amorphous InGaZnO4, Zn atom (neighbours O at 1.88, 1.88 and 1.89 Å; nearest metal Zn at 3.07 Å; 2.21 Å from the defect) at an O vacancy (charge +2; the missing O was bonded to 2 In and 2 Zn; nearest metals Zn at 2.2 Å, In at 2.3 Å, In at 2.4 Å, Zn at 2.5 Å and Zn at 3.4 Å); r2SCAN meta-GGA (remark: such values missed their lab check; a learned potential made the glass); C_Q(⁶⁷Zn) 58.4 MHz; EFG asymmetry parameter η 0.18